Simulation summary

With GGA-PBEsol, we obtain for the hexagonal Ta2PtAl3 (10-10) surface in #194 (8.9 Å thin film) a N(E) within ~0.2 eV of E_F of 0.673 states/eV per atom.
Calculations on the rhombohedral KLaSSe (11-20) surface in #160 (8.6 Å thin film) with r²SCAN yield a surface energy σ of 0.66 J m⁻².
Calculations on neutral Ti_Sn in hexagonal ScTiSnN in #186 (32-atom supercell, referenced to the pure elements) with LAK (remark: doubtful: it includes the strain energy of another functional's geometry) yield an E_form of 0.52 eV.
With HSE, we obtain for the tetragonal CaLaCo4Ge4 (101) surface in #123 (14.8 Å thin film) (remark: doubtful: it includes the strain energy of another functional's geometry) a surface energy σ of 1.62 J m⁻².
Calculations on Pd_Cu in infinite-layer CaCuO2 (sublattice concentration 1/8) with r²SCAN yield a length of lattice vector a of 3.855 Å, a c-axis lattice parameter of 3.163 Å, a mean distance between the dopant and its 4 nearest neighbours of 2.000 Å and a relative change in volume per atom of 1.098 %.
Calculations on the (010) surface of Rb5ClI4 in Immm (10.8 Å film) with r²SCAN yield a conduction band minimum below the vacuum level of 1.23 eV.
With r²SCAN, we obtain for Cd_Hg (site 2 of 3) in monoclinic Hg3Zn2Se5 in #8 (sublattice concentration 1/9) a substitution energy E_sub of -1.03 eV.
Calculations on tetragonal Ir4CoAl5 in #123 with HSE (remark: doubtful: it includes the strain energy of another functional's geometry) yield a formation energy of -1.06 eV atom⁻¹.